Calculated properties

| Crystal | Theory | Shortest distance to an Ni atom at the most stable adsorption site [Å] | Adatom z coordinate at its ground-state site, with the clean surface's topmost atom at z = 0 [Å] | q_Bader at the most stable adsorption site [e] | Adatom local spin magnetic moment, magnitude, by Hirshfeld analysis at the energetically most favourable site [Bohr magnetons] | Relative energy of the hcp site with respect to the fcc site [eV] |
|---|---|---|---|---|---|---|
| single Mn atom adsorbed on the Ni(111) surface at a biaxial tensile strain of 1.5% | RPBE | 2.41 | 1.88 | 0.50 | 4.37 | -0.032 |